- Zr4W3Re5(0001) surface [No. 166]: DFT-PBEsol surface formation energy 3.10 J m⁻²
- Mg8TiHg7 [Pmm2]: DFT (r2SCAN) K_0 58 GPa
- Pb15GdAsS15 [No. 166]: r2SCAN+rVV10 average volume per atom 26.2 Å^3/atom
- U4Zr5C9 [No. 12]: DFT (r2SCAN) modulus of rigidity 123 GPa, modulus of elasticity in tension 300 GPa
- ilmenite NiTiO3(01-12) surface, on: cation: r2SCAN+U (remark: with the H2O split) H2O adsorption energy at a metal or metalloid cation site -1.48 eV, E_ads(H2O) − E_ads(NH3) on a metal or metalloid ion -0.10 eV
- KNb12C8Se8 [P-3m1], (0001) surface: learned potential, on a structure that it relaxed and DFT didn't ΔE_H* (MLFF energy and relaxation, not DFT-relaxed) 0.95 eV, OH adsorption energy from a machine learning potential (structure relaxed with that potential, not DFT) 1.70 eV, H2O adsorption energy from a machine learning potential (structure relaxed with that potential, not DFT) -0.78 eV
- Mg6Ti9N16 [No. 10]: DFT (r2SCAN) calculated VBM–CBM gap 0.41 eV
- PaCo2Zn [No. 225]: DFT (r2SCAN) ρ_calc 11.09 g/cm^3, energy relative to competing phases 136 meV/atom, energy of cohesion 4.41 eV per atom, DOS(E_F) 0.39 per eV per atom